Crystal & Case & Functional & Remark & Result \\
\hline
gaseous Y(SH)3 & name: tris(sulfanyl)yttrium & ωB97M-V//ωB97X-D3(BJ) & not checked against measurements & vertical ionisation energy (VIE) 9.83 eV; adiabatic ionization energy 8.81 eV; vertical electron affinity 1.02 eV; EA (adiabatic) 1.25 eV; vertical electron detachment energy of the anion 1.57 eV \\
O-precovered Ru(0001) (0.25 ML, hcp sites, 2×2) & N atom (in N2; bonded to N, and to Ru of the surface) of reacted N2O (split into N2 (on Ru) and O (on Ru)), coverage 0.99 per nm² & r2SCAN+rVV10 & other products may be lower & bond length d(N-N) 1.11 Å; r(N_ads–Ru_surf) 1.99 Å; perpendicular height above the outermost heavy atom of the adsorbate-free substrate 0.8 Å \\
Cu in place of one Al atom 4.1 Å below the Al/Co-terminated CoAl(110) surface & - & rev-vdW-DF2 & this method missed its lab check on pure metals & Cu_Al defect formation energy with chemical potentials from solid Cu and solid Al 1.80 eV \\
gaseous Al(NEtMe)3 & name: tris(ethylmethylamido)aluminium & ωB97M-V//ωB97X-D3(BJ) & - & proportion of N 2p character in the vertically ionised molecular orbital 76 %; proportion of H 1s character in the vertically ionised molecular orbital 14 %; proportion of C 2p character in the vertically ionised molecular orbital 6 %; RMS radius of the vertically ionized orbital 2.0 Å \\
nitrogen–tantalum neutral-atom pair in isolation & lowest electronic state found, relative to the separate atoms & scalar-relativistic ωB97M-V & not checked against measurements; lacks spin-orbit coupling, which matters here & interaction energy at a separation of 1.4 Å -2.871 eV; interaction energy at a separation of 1.5 Å -5.140 eV \\
reaction Mo(NH)* → Mo* + NH* on Mo/N-terminated β-Mo2N(001) & - & r2SCAN+rVV10//rev-vdW-DF2 & this method puts whole depositions too far uphill; the program warned about an electronic state & reaction energy for separately adsorbed reactants and products 0.25 eV \\
wurtzite Zn0.833Ca0.167O, 180° domain wall, (10-10) wall plane & the zigzag inversion boundary IDB*, one random arrangement of 216 sites & r2SCAN+rVV10 & - & unit-cell parameter a in the single-domain state 3.316 Å; single-domain lattice constant c 5.223 Å \\
gaseous Sn(NHMe)(NEtMe) & name: (ethylmethylamido)(methylamido)tin & ωB97M-V//ωB97X-D3(BJ) & - & cation energy change on optimisation from the neutral molecule's geometry -0.47 eV \\